Simulation summary

Compound & System & Theory & Remark & q(EF = E_VBM), ZnO [e] & Most stable defect charge when the Fermi energy is at the bottom of the ZnO conduction band [e] \\
\hline
V_O near the amorphous-Al₂O₃/ZnO(112̄0) interface & 2.3 Å deep in the a-Al₂O₃ layer measured from interface 2, bonded to 3 Al & HSE & one site in one model; shallow levels aren't counted; a nearby site is lower; a lower state of another sort isn't counted; a lower structure may be missing & 2 & 1 \\